crystal, space group, system, method, E_f (unrelaxed) [eV], total moment difference (final − initial) [Bohr magnetons]
BiPtSe, P2_13, "neutral Se-site vacancy (V_{Se}), μ_Se at the Se-rich limit", r²SCAN, 2.12, 0.0